Within DFT-LDA, Si5C2Ge2Sn in R3m is found to have a stiffness matrix element C33 of 250.6 GPa, a stiffness matrix element C44 of 48.20 GPa and a νH of 0.287.

Sb3Se8 in R-3 was studied in GGA-PBE (remark: doubtful: it relaxed to a cell whose proportions differ from the given one's by over 8%), where its stiffness matrix element C33 equals 20.99 GPa, its stiffness matrix element C44 equals 9.65 GPa, its highest Γ-point phonon frequency of the simulation cell equals 247.7 cm⁻¹, its νH equals 0.341, its speed of sound (longitudinal, polycrystalline) equals 2.689 km/s and its polycrystalline transverse sound velocity equals 1.322 km/s.

Within GGA-PBEsol, ScZnAlO4 in R3m is found to have a stiffness matrix element C33 of 274.6 GPa, a stiffness matrix element C44 of 52.20 GPa, a νH of 0.410, a speed of sound (longitudinal, polycrystalline) of 7.069 km/s, a polycrystalline transverse sound velocity of 2.762 km/s and a Debye characteristic temperature from elastic data of 414.9 K.

Within GGA-PBEsol, the strontium palladium platinum arsenide SrPdPtAs2 in P4/nmm is found to have a stiffness matrix element C33 of 166.1 GPa, a stiffness matrix element C44 of 36.14 GPa, a νH of 0.364, a speed of sound (longitudinal, polycrystalline) of 4.124 km/s, a polycrystalline transverse sound velocity of 1.908 km/s and a Debye characteristic temperature from elastic data of 237.6 K.

InBP2 in R3m was studied in GGA-PBEsol, where its stiffness matrix element C33 equals 243.4 GPa and its stiffness matrix element C44 equals 41.66 GPa.

Within GGA-PBE, SnGeSi4 in P3m1 is found to have a stiffness matrix element C33 of 153.6 GPa, a stiffness matrix element C44 of 43.06 GPa, a νH of 0.217, a calculated Vickers hardness (empirical relation) of 7.361 GPa, a speed of sound (longitudinal, polycrystalline) of 6.114 km/s and a polycrystalline transverse sound velocity of 3.675 km/s.

the indium aluminum oxide InAlO3 in R3c was studied in r2SCAN meta-GGA, where its stiffness matrix element C33 equals 269.8 GPa, its stiffness matrix element C44 equals 98.47 GPa, its highest Γ-point phonon frequency of the simulation cell equals 698.3 cm⁻¹, its νH equals 0.261, its speed of sound (longitudinal, polycrystalline) equals 7.355 km/s and its polycrystalline transverse sound velocity equals 4.182 km/s.

Within GGA-PBEsol, TiTaSi2 in P-6m2 is found to have a stiffness matrix element C33 of 352.7 GPa, a stiffness matrix element C44 of 123.8 GPa and a νH of 0.328.

the hafnium zirconium nitride HfZr2N3 in P-3m1 was studied in GGA-PBE, where its stiffness matrix element C33 equals 415.2 GPa, its stiffness matrix element C44 equals 185.2 GPa and its νH equals 0.245.

HfZrTiGeO8 in I-4 was studied in r2SCAN meta-GGA, where its stiffness matrix element C33 equals 331.6 GPa, its stiffness matrix element C44 equals 42.61 GPa, its highest Γ-point phonon frequency of the simulation cell equals 792.8 cm⁻¹, its mixing energy relative to HfZrGe2O8 and HfZrTi2O8 in the I-4 structure equals -8.337 meV per atom, its νH equals 0.385 and its speed of sound (longitudinal, polycrystalline) equals 6.652 km/s.

Nb3TiC2N2 in P-6m2 was studied in r2SCAN meta-GGA, where its stiffness matrix element C33 equals 630.0 GPa and its stiffness matrix element C44 equals 63.74 GPa.

Ge3Sn2SiN8 in R-3m was studied in GGA-PBE, where its stiffness matrix element C33 equals 446.0 GPa, its stiffness matrix element C44 equals 107.2 GPa, its highest Γ-point phonon frequency of the simulation cell equals 817.1 cm⁻¹, its mixing energy relative to Ge3Si3N8 and Ge3Sn3N8 in the R-3m structure equals -12.27 meV per atom, its νH equals 0.242 and its calculated Vickers hardness (empirical relation) equals 18.94 GPa.